Within DFT-r2SCAN, Co-decorated Σ5 (210)[001] symmetric tilt GB in face-centred cubic Rh (solute in place of Rh, solute density per area 3.1 nm⁻²) is found to have a minimum Co-Rh distance of 2.31 Å, a Co solute Bader net charge of 0.44 e, a grain boundary expansion relative to the clean boundary, measured along the boundary normal of -0.10 Å and a cobalt solute magnetic moment of 2.13 μB.